Simulation summary

crystal; symmetry; theory; remark; K0 [GPa]
tetragonal Rb₂MgMnF₆ (rubidium magnesium manganese fluoride); P4/mmm; SevenNet-0+D3(BJ) (machine-learned potential); not the ground state; 62
Li3PS4; I-42m; MACE-MPA-0 (machine-learned potential); -; 31
monoclinic V₆B₃C; C2/m; DFT-PBEsol; -; 255
monoclinic Al₂Se₅ (aluminum selenide); C2/m; rVV10; -; 23
Cs2PtF4Br2; I4/mmm; PET-MAD-S 1.6+D3(BJ) (machine-learned potential); -; 19
cubic TiTaNbIr intermetallic; F-43m; DFT-PBEsol; -; 228
monoclinic SnPbHgO₂Cl₂; Cm; DFT-PBEsol; -; 30
trigonal MoMnGaC (molybdenum manganese gallium carbide); P-3m1; PET-OMat-S (machine-learned potential); -; 181
cubic Fe₄PtPd intermetallic; F-43m; MACE-MPA-0 (machine-learned potential); -; 169
Ti4AlSb; C2/m; MACE-MPA-0 (machine-learned potential); -; 121
orthorhombic Zr₂ZnN (zirconium zinc nitride); Cmcm; DFT-r2SCAN; -; 150
rhombohedral La₂CoIr₃ intermetallic; R-3m; DFT-PBEsol; -; 179